With PBE0-D3(BJ) on r2SCAN+rVV10 geometries, we obtain for the reaction Ge-Se + HCl → Ge-Cl + H-Se of one molecule with one Ge-Se bond in glassy GeSe (single representative bond, d(Ge–Se) = 2.43 Å, ∠Ge–Se–Ge = 104°, attacked Ge bonded to 2 Se + 1 Ge, leaving Se to 2 Ge) (remark: a learned potential made the glass) a calculated gap of the cell at Γ (before the molecule comes) of 1.99 eV and a calculated gap of the cell at Γ (with the molecule beside it, before it reacts) of 1.93 eV.

Calculations on the reaction Si-N + CH3OH → Si-OCH3 + H-N of one molecule with one Si-N bond in amorphous SiBCN with 8% H (modelled as Si28B24N54C8H10) (at one 1.79 Å bond picked as typical, with the attacked Si bonded to 4 N, and the leaving N to 3 Si at angles of 114° and 132° to the bond) with PBE0-D3(BJ) on r2SCAN+rVV10 geometries (remark: the glass is a bond-switching model; this glass's gap and easiest reactions may be those of defects; the attacked bond doesn't fully break) yield a calculated gap of the cell at Γ (at the transition state) of 4.09 eV and a calculated gap of the cell at Γ (in the product) of 4.18 eV.

Calculations on the reaction S-S + CH3OH → S-OCH3 + H-S of one molecule with one S-S bond in glassy GeS2 (at one typical 2.05 Å bond, attacked S bonded to 1 S and 1 Ge, leaving S bonded to 1 S and 1 Ge at 101° to the bond) with r2SCAN+rVV10 (remark: a learned potential made the glass; the highest of 2 saddles) yield a calculated gap of the cell at Γ (at the transition state) of 1.34 eV.

With PBE0-D3(BJ) on r2SCAN+rVV10 geometries, we obtain for the reaction Ge-Se + HCl → Ge-Cl + H-Se of one molecule with one Ge-Se bond in amorphous GeSe2 (at one 2.35 Å bond picked as typical, with the attacked Ge bonded to 4 Se, and the leaving Se to 2 Ge at an angle of 107° to the bond) (remark: a learned potential made the glass) a calculated gap of the cell at Γ (before the molecule comes) of 2.25 eV, a calculated gap of the cell at Γ (with the molecule beside it, before it reacts) of 2.29 eV and a calculated gap of the cell at Γ (in the product) of 2.37 eV.

With PBE0-D3(BJ) on r2SCAN+rVV10 geometries, we obtain for the reaction Si-O + NH3 → Si-NH2 + H-O of one molecule with one Si-O bond in amorphous SiOₓ with x = 1.5 (modelled as Si44O66) (at one 1.63 Å bond picked as typical, with the attacked Si bonded to 4 O, and the leaving O to 2 Si at an angle of 156° to the bond) (remark: the glass is a bond-switching model) a calculated gap of the cell at Γ (before the molecule comes) of 4.58 eV, a calculated gap of the cell at Γ (with the molecule beside it, before it reacts) of 4.64 eV, a calculated gap of the cell at Γ (at the transition state) of 4.53 eV and a calculated gap of the cell at Γ (in the product) of 4.47 eV.

With PBE0-D3(BJ) on r2SCAN+rVV10 geometries, we obtain for the reaction P=O + HCl → P(Cl)-OH of one molecule with one P=O bond in B/P co-doped amorphous silica (3 B and 2 P per 14 Si, Si28B6P4O75 supercell) (one 1.45 Å P=O double bond selected for low transition-state and low product energies, attacked P with 4 O neighbours, its double-bonded O with 1 P neighbours) (remark: the glass is a bond-switching model) a calculated gap of the cell at Γ (before the molecule comes) of 7.78 eV, a calculated gap of the cell at Γ (with the molecule beside it, before it reacts) of 7.44 eV, a calculated gap of the cell at Γ (at the transition state) of 6.65 eV and a calculated gap of the cell at Γ (in the product) of 7.11 eV.

Calculations on the reaction Si-O + H2S → Si-SH + H-O of one molecule with one Si-O bond in amorphous SiO2 with one OH group to six Si (modelled as Si36O75H6) (at one 1.61 Å bond picked as typical, with the attacked Si bonded to 4 O, and the leaving O to 2 Si at an angle of 150° to the bond) with PBE0-D3(BJ) on r2SCAN+rVV10 geometries (remark: the glass is a bond-switching model) yield a calculated gap of the cell at Γ (before the molecule comes) of 8.26 eV, a calculated gap of the cell at Γ (with the molecule beside it, before it reacts) of 6.10 eV, a calculated gap of the cell at Γ (at the transition state) of 5.86 eV and a calculated gap of the cell at Γ (in the product) of 6.59 eV.

Calculations on the reaction Si-Si + H2 → Si-H + H-Si of one molecule with one Si-Si bond in Si-rich hydrogenated amorphous silicon nitride (a-SiN:H, 13 at.% H, Si52N56H16 supercell) (single reaction site chosen for low E_TS, 2.26 Å bond, first shell of attacked Si: 3 N and 1 Si, of leaving Si: 3 N and 1 Si, θ at the leaving atom = 96°, 109° and 122° relative to the bond) with PBE0-D3(BJ) on r2SCAN+rVV10 geometries (remark: the glass is a bond-switching model) yield a calculated gap of the cell at Γ (before the molecule comes) of 3.99 eV, a calculated gap of the cell at Γ (with the molecule beside it, before it reacts) of 3.99 eV and a calculated gap of the cell at Γ (in the product) of 4.00 eV.

Calculations on the reaction Si-O + CH3OH → Si-OCH3 + H-O of one molecule with one Si-O bond in glassy La2Si2O7 (one site chosen for a low-lying TS, bond length 1.62 Å, attacked Si neighbors: 4 O, leaving O neighbors: 1 Si + 2 La, angles to the bond: 85°, 125°) with PBE0-D3(BJ) on r2SCAN+rVV10 geometries (remark: a learned potential made the glass) yield a calculated gap of the cell at Γ (before the molecule comes) of 6.68 eV, a calculated gap of the cell at Γ (with the molecule beside it, before it reacts) of 6.82 eV, a calculated gap of the cell at Γ (at the transition state) of 6.85 eV and a calculated gap of the cell at Γ (in the product) of 6.65 eV.

Calculations on the reaction Ti-O + HCl → Ti-Cl + H-O of one molecule with one Ti-O bond in amorphous TiO2 (at one 2.08 Å bond picked for a low transition state and for a low product, with the attacked Ti bonded to 5 O, and the leaving O to 2 Ti at an angle of 143° to the bond) with PBE0-D3(BJ) on r2SCAN+rVV10 geometries (remark: a learned potential made the glass) yield a calculated gap of the cell at Γ (before the molecule comes) of 4.97 eV.

Calculations on the reaction As-As + HF → As-F + H-As of one molecule with one As-As bond in glassy As2Se3 (one 2.46 Å bond taken as representative, with the attacked As bonded to 2 Se and 1 As and the leaving As bonded to 2 Se and 1 As at angles of 88° and 105° to the bond) with PBE0-D3(BJ) on r2SCAN+rVV10 geometries (remark: a learned potential made the glass; the highest of 2 saddles) yield a calculated gap of the cell at Γ (at the transition state) of 2.55 eV.

Calculations on the reaction W-O + H2S → W-SH + H-O of one molecule with one W-O bond in glassy WO3 (at one 1.7 Å bond picked for a low product, with the attacked W bonded to 4 O, and the leaving O to 1 W) with PBE0-D3(BJ) on r2SCAN+rVV10 geometries (remark: a learned potential made the glass; its cells are open ones, with large voids) yield a calculated gap of the cell at Γ (before the molecule comes) of 4.51 eV and a calculated gap of the cell at Γ (with the molecule beside it, before it reacts) of 4.49 eV.

With r2SCAN+rVV10, we obtain for the reaction In-O + HCl → In-Cl + H-O of one molecule with one In-O bond in glassy In2O3 (for one 2.21 Å bond chosen for a low-energy transition state, attacked In bonded to 5 O, leaving O bonded to 4 In at 91°, 97° and 155° to that bond) (remark: a learned potential made the glass) a calculated gap of the cell at Γ (before the molecule comes) of 1.03 eV.

Calculations on the reaction Si-O + CH3OH → Si-OCH3 + H-O of one molecule with one Si-O bond in PSG with a 1:8 P:Si atomic ratio (modeled as Si32P4O74) (one representative site, d(Si–O) = 1.61 Å, ∠Si–O–Si = 132°, attacked Si bound to 4 O, leaving O to 2 Si) with PBE0-D3(BJ) on r2SCAN+rVV10 geometries (remark: the glass is a bond-switching model) yield a calculated gap of the cell at Γ (before the molecule comes) of 7.79 eV, a calculated gap of the cell at Γ (with the molecule beside it, before it reacts) of 7.06 eV, a calculated gap of the cell at Γ (at the transition state) of 7.51 eV and a calculated gap of the cell at Γ (in the product) of 7.71 eV.

Calculations on the reaction Nb-O + H2S → Nb-SH + H-O of one molecule with one Nb-O bond in amorphous Nb2O5 (at one 1.83 Å bond picked for a low product, with the attacked Nb bonded to 5 O, and the leaving O to 2 Nb at an angle of 109° to the bond) with PBE0-D3(BJ) on r2SCAN+rVV10 geometries (remark: a learned potential made the glass) yield a calculated gap of the cell at Γ (before the molecule comes) of 5.09 eV and a calculated gap of the cell at Γ (with the molecule beside it, before it reacts) of 4.77 eV.

With r2SCAN+rVV10, we obtain for the reaction Si-O + H2O → Si-OH + H-O of one molecule with one Si-O bond in glassy TiSi2O6 (local environment of one typical 1.61 Å bond: 4 O around the attacked Si, 1 Si and 1 Ti around the departing O, with a 139° bond angle at the latter) (remark: a learned potential made the glass) a calculated gap of the cell at Γ (before the molecule comes) of 3.67 eV and a calculated gap of the cell at Γ (with the molecule beside it, before it reacts) of 3.58 eV.

With PBE0-D3(BJ) on r2SCAN+rVV10 geometries, we obtain for the reaction Hf-O + H2 → Hf-H + H-O of one molecule with one Hf-O bond in glassy La2Hf2O7 (one site chosen for a low-lying TS, bond length 1.98 Å, attacked Hf neighbors: 6 O, leaving O neighbors: 1 Hf + 2 La, angles to the bond: 106°, 128°) (remark: a learned potential made the glass; the attacked bond doesn't fully break) a calculated gap of the cell at Γ (at the transition state) of 5.36 eV and a calculated gap of the cell at Γ (in the product) of 5.83 eV.

Calculations on the reaction Sr-O + HCl → Sr-Cl + H-O of one molecule with one Sr-O bond in glassy SrTiO3 (one scissile bond of 2.48 Å picked for a low-energy TS, attacked Sr centre bearing 7 O, departing O bearing 1 Ti and 3 Sr at 96°, 98° and 156° to the scissile bond) with PBE0-D3(BJ) on r2SCAN+rVV10 geometries (remark: a learned potential made the glass; the molecule falls apart with no barrier; the attacked bond doesn't fully break) yield a calculated gap of the cell at Γ (in the product) of 5.33 eV.

With PBE0-D3(BJ) on r2SCAN+rVV10 geometries, we obtain for the reaction La-O + H2 → La-H + H-O of one molecule with one La-O bond in glassy LaAlO3 (for cleavage of one typical La–O bond of length 2.5 Å, La center bound to 8 O, departing O bound to 1 Al and 3 La, angles at O of 92°, 98° and 104° to the bond) (remark: a learned potential made the glass; leaves out any barrier to the bond's final parting) a calculated gap of the cell at Γ (at the transition state) of 5.61 eV.

With PBE0-D3(BJ) on r2SCAN+rVV10 geometries, we obtain for the reaction Sn-O + HBr → Sn-Br + H-O of one molecule with one Sn-O bond in amorphous SnO2 (at one 1.93 Å bond picked for a low transition state, with the attacked Sn bonded to 5 O, and the leaving O to 2 Sn at an angle of 128° to the bond) (remark: a learned potential made the glass; the molecule falls apart with no barrier; the attacked bond doesn't fully break) a calculated gap of the cell at Γ (in the product) of 2.50 eV.

With PBE0-D3(BJ) on r2SCAN+rVV10 geometries, we obtain for the reaction Si-N + H2S → Si-SH + H-N of one molecule with one Si-N bond in glassy Si2N2O (one representative scissile bond of 1.75 Å making angles of 87° and 134° at N, first shells: 1 O and 3 N around the attacked Si, 3 Si around the leaving N) (remark: a learned potential made the glass) a calculated gap of the cell at Γ (before the molecule comes) of 5.91 eV and a calculated gap of the cell at Γ (with the molecule beside it, before it reacts) of 5.70 eV.

Calculations on the reaction Ta-N + HBr → Ta-Br + H-N of one molecule with one Ta-N bond in glassy Ta3N5 (representative scissile bond of 2.18 Å, attacked Ta center 6-fold coordinated by N, departing N 3-fold by Ta, angled 92° and 95° from that bond) with PBE0-D3(BJ) on r2SCAN+rVV10 geometries (remark: a learned potential made the glass; the molecule falls apart with no barrier; the attacked bond doesn't fully break) yield a calculated gap of the cell at Γ (in the product) of 2.95 eV.